Computed values

r²SCAN run on fluorite-type PtSn2, dilute Mn impurity (remark: it replaces Sn; with a chemical potential of -0.07 eV for the replaced atom) finished: heat of solution with respect to the pure elemental solute = -0.72 eV
r²SCAN run on Ti6Sn2O in P-3m1, dilute Ag solute (remark: it replaces Sn; with a chemical potential of -1.06 eV for the replaced atom) finished: heat of solution with respect to the pure elemental solute = 0.44 eV
r²SCAN run on Sc5S6 in C2/m, dilute Mn solute (remark: it replaces Sc; with a chemical potential of -2.12 eV for the replaced atom) finished: heat of solution with respect to the pure elemental solute = 0.24 eV
r²SCAN run on CaRuO3 in Pnma, dilute Co solute (remark: it replaces Ru; with a chemical potential of -1.4 eV for the replaced atom) finished: heat of solution with respect to the pure elemental solute = -1.87 eV
r²SCAN run on WC-type MoN in P-6m2, dilute O solute on N's site (remark: with a chemical potential of -1.09 eV for the replaced atom) finished: heat of solution with respect to the pure elemental solute = -1.53 eV
r²SCAN run on Cr6CN2 in No. 162, dilute Si impurity (remark: it replaces Cr; with a chemical potential of 0.0 eV for the replaced atom) finished: heat of solution with respect to the pure elemental solute = 1.12 eV
r²SCAN run on ZrFe4P2 in No. 136, dilute Al impurity (remark: it replaces Fe; with a chemical potential of -0.03 eV for the replaced atom) finished: heat of solution with respect to the pure elemental solute = 0.14 eV
r²SCAN run on WC-type tantalum nitride, dilute substitutional vanadium on the Ta site (remark: with a chemical potential of -1.59 eV for the replaced atom) finished: heat of solution with respect to the pure elemental solute = -1.36 eV
r²SCAN run on SrPtIn in No. 62, dilute Si impurity (remark: it replaces In; with a chemical potential of -0.7 eV for the replaced atom) finished: heat of solution with respect to the pure elemental solute = -0.46 eV
r²SCAN run on CaPdIn2 in No. 63, dilute Al impurity (remark: it replaces In; with a chemical potential of -0.55 eV for the replaced atom) finished: heat of solution with respect to the pure elemental solute = -0.43 eV
r²SCAN run on Ni3Si in Pm-3m, dilute Ga solute (remark: it replaces Si; with a chemical potential of -1.75 eV for the replaced atom) finished: heat of solution with respect to the pure elemental solute = -1.12 eV
r²SCAN run on Mn3Sn2 in Pnma, dilute Al solute (remark: it replaces Sn; with a chemical potential of -0.08 eV for the replaced atom) finished: heat of solution with respect to the pure elemental solute = -0.05 eV
r²SCAN run on NiPd3Si4 in No. 11, dilute Ta impurity (remark: it replaces Pd; with a chemical potential of -1.02 eV for the replaced atom) finished: heat of solution with respect to the pure elemental solute = 0.00 eV
r²SCAN run on Hf5C4N in No. 71, dilute Ge impurity (remark: it replaces C; with a chemical potential of -1.92 eV for the replaced atom) finished: heat of solution with respect to the pure elemental solute = 1.92 eV
r²SCAN run on L12 scandium trialuminide in No. 221, dilute Ca impurity (remark: it replaces Sc; with a chemical potential of -1.92 eV for the replaced atom) finished: heat of solution with respect to the pure elemental solute = -0.50 eV
r²SCAN run on A15 Cr3Ge, dilute B_Ge center (remark: with a chemical potential of -0.03 eV for the replaced atom) finished: heat of solution with respect to the pure elemental solute = 0.87 eV
r²SCAN run on Zr3RuO in No. 63, dilute Si impurity (remark: it replaces Ru; with a chemical potential of -1.31 eV for the replaced atom) finished: heat of solution with respect to the pure elemental solute = -1.54 eV
r²SCAN run on Y5Ru2 in No. 15, dilute Sr impurity (remark: it replaces Y; with a chemical potential of -0.26 eV for the replaced atom) finished: heat of solution with respect to the pure elemental solute = 0.76 eV
r²SCAN run on B2 ruthenium monosilicide, dilute Fe impurity (remark: it replaces Si; with a chemical potential of -1.3 eV for the replaced atom) finished: heat of solution with respect to the pure elemental solute = -0.67 eV
r²SCAN run on antiperovskite tetramanganese nitride, dilute In impurity (remark: it replaces Mn; with a chemical potential of -0.04 eV for the replaced atom) finished: heat of solution with respect to the pure elemental solute = 0.03 eV
r²SCAN run on Mo5Ge3 in No. 140, dilute Ca impurity (remark: it replaces Mo; with a chemical potential of -0.16 eV for the replaced atom) finished: heat of solution with respect to the pure elemental solute = 0.52 eV
r²SCAN run on FePd2Se2 in No. 72, dilute Hf impurity (remark: it replaces Pd; with a chemical potential of -0.15 eV for the replaced atom) finished: heat of solution with respect to the pure elemental solute = -2.31 eV
r²SCAN run on Cu3SbSe4 in I-42m, dilute Si solute (remark: it replaces Sb; with a chemical potential of -0.5 eV for the replaced atom) finished: heat of solution with respect to the pure elemental solute = -1.51 eV
r²SCAN run on WCoP in No. 62, dilute Ta impurity (remark: it replaces W; with a chemical potential of 0.0 eV for the replaced atom) finished: heat of solution with respect to the pure elemental solute = -1.13 eV
r²SCAN run on rock-salt scandium monosulfide, dilute P impurity (remark: it replaces S; with a chemical potential of -4.1 eV for the replaced atom) finished: heat of solution with respect to the pure elemental solute = -3.63 eV
r²SCAN run on AlB2-type YB2 in P6/mmm, dilute Ba solute on Y's site (remark: with a chemical potential of -0.08 eV for the replaced atom) finished: heat of solution with respect to the pure elemental solute = 4.86 eV
r2SCAN+rVV10 run on Cu2ZnGeTe4 in No. 121, dilute P impurity (remark: it replaces Te; with a chemical potential of -0.14 eV for the replaced atom) finished: heat of solution with respect to the pure elemental solute = 0.22 eV
r²SCAN run on palladosilicide (palladium silicide), dilute Te impurity (remark: it replaces Si; with a chemical potential of -1.28 eV for the replaced atom) finished: heat of solution with respect to the pure elemental solute = 0.05 eV
r²SCAN run on V2AlC MAX phase in P63/mmc, dilute Ga solute (remark: it replaces Al; with a chemical potential of -0.67 eV for the replaced atom) finished: heat of solution with respect to the pure elemental solute = -0.63 eV
r²SCAN run on CePd2Si2 in No. 139, dilute P impurity (remark: it replaces Si; with a chemical potential of -1.08 eV for the replaced atom) finished: heat of solution with respect to the pure elemental solute = -1.59 eV
r²SCAN run on fcc iridium, dilute Ge impurity (remark: it replaces Ir) finished: heat of solution with respect to the pure elemental solute = 0.44 eV, E_sol at the solubility limit = 1.11 eV, volume change of the host lattice = 0.2 Å³ per solute atom, binding energy Eb of the most strongly bound adjacent solute–vacancy pair = 0.21 eV
r²SCAN run on HfAl4C4 in No. 164, dilute Co impurity (remark: it replaces Al; with a chemical potential of -0.39 eV for the replaced atom) finished: heat of solution with respect to the pure elemental solute = 1.91 eV